Calculated properties

crystal	symmetry	method	result
Mn$_{6}$OF$_{11}$	Cm	r2SCAN+U	electrons per atom (filled shells, Mn 3d) 5.1; band centre from the valence band top (filled shells, Mn 3d) -2.76 eV; electrons per atom (filled shells, O 2p) 5.1; band centre from the valence band top (filled shells, O 2p) -3.18 eV; electrons per atom (filled shells, F 2p) 5.7; band centre from the valence band top (filled shells, F 2p) -5.35 eV
K$_{2}$SiH$_{2}$F$_{4}$	C2/m	DFT-r2SCAN	electrons per atom (filled shells, F 2p) 5.7; band centre from the valence band top (filled shells, F 2p) -3.48 eV
Mg15In4Sn	P4/mmm	DFT-r2SCAN	electrons per atom (filled shells, Sn 5p) 4.2; band centre from the Fermi level (filled shells, Sn 5p) -2.75 eV
Hf2PN	P63/mmc	DFT-r2SCAN	electrons per atom (filled shells, Hf 5d) 2.8; band centre from the Fermi level (filled shells, Hf 5d) -3.88 eV; electrons per atom (filled shells, P 3p) 3.8; band centre from the Fermi level (filled shells, P 3p) -3.94 eV; electrons per atom (filled shells, N 2p) 4.1; band centre from the Fermi level (filled shells, N 2p) -5.78 eV
KSn$_{2}$(AsO$_{4}$)$_{3}$	R-3c	DFT-r2SCAN	electrons per atom (filled shells, As 4s) 0.5; band centre from the valence band top (filled shells, As 4s) -8.62 eV; electrons per atom (filled shells, As 4p) 1.2; band centre from the valence band top (filled shells, As 4p) -4.57 eV; electrons per atom (filled shells, O 2p) 5.0; band centre from the valence band top (filled shells, O 2p) -2.19 eV
Ba$_{2}$PdPt$_{3}$In$_{4}$	P-4m2	DFT-r2SCAN	electrons per atom (filled shells, Ba 5p) 5.9; band centre from the Fermi level (filled shells, Ba 5p) -13.57 eV; electrons per atom (filled shells, Pd 4d) 9.5; band centre from the Fermi level (filled shells, Pd 4d) -2.85 eV; electrons per atom (filled shells, Pt 5d) 9.2; band centre from the Fermi level (filled shells, Pt 5d) -2.96 eV
Ag$_{4}$Au$_{2}$In$_{3}$	P-1	DFT-r2SCAN	electrons per atom (filled shells, In 5p) 2.4; band centre from the Fermi level (filled shells, In 5p) -3.74 eV
Mg$_{4}$Ir$_{3}$Cu	I4/mmm	DFT-r2SCAN	electrons per atom (filled shells, Ir 5d) 8.7; band centre from the Fermi level (filled shells, Ir 5d) -2.00 eV; electrons per atom (filled shells, Cu 3d) 9.8; band centre from the Fermi level (filled shells, Cu 3d) -2.89 eV
Zr$_{6}$CO	R32	DFT-r2SCAN	electrons per atom (filled shells, Zr 4d) 2.9; band centre from the Fermi level (filled shells, Zr 4d) -1.62 eV; electrons per atom (filled shells, C 2p) 3.3; band centre from the Fermi level (filled shells, C 2p) -3.18 eV; electrons per atom (filled shells, O 2p) 4.8; band centre from the Fermi level (filled shells, O 2p) -6.94 eV
PdCu4Ga	P-3m1	DFT-r2SCAN	electrons per atom (filled shells, Pd 4d) 9.4; band centre from the Fermi level (filled shells, Pd 4d) -3.42 eV; electrons per atom (filled shells, Cu 3d) 9.8; band centre from the Fermi level (filled shells, Cu 3d) -3.03 eV; electrons per atom (filled shells, Ga 4s) 1.3; band centre from the Fermi level (filled shells, Ga 4s) -7.35 eV
Ho2BiO2	I4/mmm	DFT-r2SCAN	electrons per atom (filled shells, O 2p) 4.8; band centre from the Fermi level (filled shells, O 2p) -4.99 eV
Sc4IrZn3	P4/mmm	DFT-r2SCAN	electrons per atom (filled shells, Sc 3d) 2.1; band centre from the Fermi level (filled shells, Sc 3d) -1.94 eV; electrons per atom (filled shells, Ir 5d) 8.1; band centre from the Fermi level (filled shells, Ir 5d) -3.11 eV; electrons per atom (filled shells, Zn 3d) 9.9; band centre from the Fermi level (filled shells, Zn 3d) -7.27 eV